When a neutral Se-on-Pb antisite (next to 2 S and 4 Se) in MgPb5S2Se4 in P-1 (36-atom cell, from the pure elements) is calculated with HSE06 (remark: doubtful: it includes the strain energy of another functional's geometry), the energy of formation is 2.2 eV.